Calculations on the band of the bend of OH bonded to Si (mixed with the motion of the slab's own bonds; the higher in wavenumber of 2 such; one mode per cell) at the reacting site before the step O-H* + SiMe3Cl → O-SiMe2Cl* + CH4 on amorphous SiO2 surface with 4.1 OH groups per nm² (slab model with a cell area of 1.5 nm²) with r²SCAN+rVV10 (remark: one small patch, and a learned potential made the glass; less sure, as it couples to atoms that were held) yield an assigned motion's contribution to the vibrational band of 66 %.